DFT results

[r2SCAN] ordered Mg₀.₅Zn₁.₅Rh (P2₁/m): real part of the relative permittivity at 633 nm = -5.1, ε″(633 nm) = 20